Calculated properties

[G0W0@ωB97X-D3(BJ)//ωB97X-D3(BJ)] gaseous B(SH), name: (sulfanyl)boron (remark: not checked against measurements): E_B of occupied level 5 (numbered from the HOMO, degenerate levels grouped) = 24.2 eV
[G0W0@ωB97X-D3(BJ)//ωB97X-D3(BJ)] gaseous SiH3Br, name: bromosilane (remark: not checked against measurements): E_B of occupied level 5 (numbered from the HOMO, degenerate levels grouped) = 24.5 eV